First-principles data

crystal, symmetry, case, functional, remark, result
MnSbTe, P3m1, "sheet, 3 layers", DFT-LDA, -, net magnetic moment 0.90 μB per atom
NaAg4Cl5, I4/mmm, -, DFT (PBEsol), -, elastic constant C13 38.69 GPa; elastic constant C33 74.87 GPa; elastic constant C44 6.02 GPa; Poisson's ratio (Hill average) 0.410; longitudinal speed of sound in a polycrystal 3.471 km/s; transverse speed of sound in a polycrystal 1.354 km/s
Fr2Tl3I5(010) surface, "C2/m, no. 12", 10.1-Å-thick slab, r2SCAN meta-GGA, -, ionization potential 4.98 eV
Bi5SbSe2Te7, "Cm, no. 8", "two-dimensional structure, 2-layer", HSE06+D3, -, calculated band gap 0.89 eV
ZrTi3Sb2P2, "P3m1, no. 156", "neutral titanium-on-antimony antisite defect (next to 6 Ti), periodic cell with 32 atoms", optB88-vdW, -, density of states within about 0.4 eV of the Fermi level 0.623 states/eV per atom
Ca2Ir5B4, "Fmmm, no. 69", "iridium-site copper (site 3 of 3), substitution level 1/15", TM, doubtful: it includes the strain energy of another functional's geometry, substitution energy 1.52 eV
Pd4NiPt4, "I4/mmm, no. 139", -, HISS, doubtful, energy of mixing from Pd4Ni5 and Pd4Pt5 in the I4/mmm structure -108.3 meV/atom
Sc4Zr5(110) surface, "I4/mmm, no. 139", 6.7-Å-thick slab, r2SCAN+D3(BJ)-ATM, -, work function 3.30 eV
Cd5HgTe6, "P1, no. 1", -, r2SCAN meta-GGA, -, lattice constant a 4.641 Å; lattice constant b 8.035 Å; lattice constant c 12.27 Å
LaCoAs2, "P4/nmm, no. 129", "neutral arsenic-on-cobalt antisite defect, 32-atom supercell, referenced to the pure elements", r2SCAN+rVV10, doubtful: it includes the strain energy of another functional's geometry, formation energy 1.56 eV
Hf3MnN, "Cmcm, no. 63", "neutral manganese vacancy, periodic cell with 30 atoms", r2SCAN meta-GGA, -, mean outward shift of the defect site's first shell of neighbours 0.029 Å; largest shift of a host atom 0.121 Å
Sr3PbTe4, "P4/mmm, no. 123", -, DFT (PBEsol), -, mean electron effective mass 0.16 electron masses
FeMo5Co, "Amm2, no. 38", -, r2SCAN meta-GGA, -, density 9.659 g/cm³; mean distance to the nearest neighbour 2.650 Å; lattice constant a 4.398 Å; lattice constant b 4.397 Å; lattice constant c 21.14 Å; mean distance from Fe to its 8 nearest neighbours 2.686 Å
SrMg2In9, "P4/mmm, no. 123", "magnesium-site lithium, substitution level 1/8", DFT (PBEsol), doubtful, substitution energy -0.37 eV
face-centered cubic Pt, -, "substitutional molybdenum atom, substitution level 1/27", DFT-LDA, -, density of states within about 0.4 eV of the Fermi level 1.363 states/eV per atom
WNi9Sn2, "P4/mmm, no. 123", -, r2SCAN meta-GGA, -, lattice constant a 3.659 Å; lattice constant c 10.98 Å
Sn3Ge2Si7, "P3m1, no. 156", "tin-site gallium (site 3 of 3), substitution level 1/9", SevenNet-l3i5 (machine-learned potential), -, substitution energy -0.36 eV
cubic antiperovskite Ca3SnO, -, "calcium-site sodium, 16.7% Na doping", r2SCAN meta-GGA, -, lattice constant a 4.807 Å; mean distance from the doped site to its 2 nearest neighbours 2.558 Å; change in volume per atom -0.655 %
Y3Ag3Si2Ge, P-62m, "(10-10) surface, 18.1 Å film", MS-PBEl, -, work function 2.65 eV
MgZrAu6, "C2/m, no. 12", "neutral gold-on-zirconium antisite defect, 32-atom supercell, referenced to the pure elements", r2SCAN+SOC, doubtful: it includes the strain energy of another functional's geometry, formation energy 2.39 eV
ZrAuIn(11-20) surface, "P6_3mc, no. 186", 6.9-Å-thick slab, PET-OMAD-S (machine-learned potential), -, surface energy 1.48 J/m²
Hf2Fe3Sn(10-10) surface, "P6_3/mmc, no. 194", 13.1-Å-thick slab, DFT (PBEsol), -, surface energy 2.66 J/m²
Mg6CoNiO8, "P4/mmm, no. 123", "neutral oxygen vacancy (next to 6 Mg), periodic cell with 32 atoms", EV93, "doubtful: the moment doesn't fit the electron count, so bands are partly filled on this k-mesh", net spin moment of the cell 8.407 μB; largest spin moment on one atom 2.497 μB
MnGaSi(101) surface, "I4/mmm, no. 139", 8.7-Å-thick slab, DFT-LDA, doubtful: it includes the strain energy of another functional's geometry, surface energy 2.08 J/m²